First-principles data

crystal & space group & theory & remark & total-energy difference E − E_I$\bar{4}$ [meV per atom] \\
\hline
LiH$_{2}$N & P$\bar{4}$2$_{1}$m, No. 113 & PBE+D3 & doubtful: it includes the strain energy of another functional's geometry & 10.56 \\
ZnGa2S4 & I-42m & PBE+D3(BJ) & - & 5.62 \\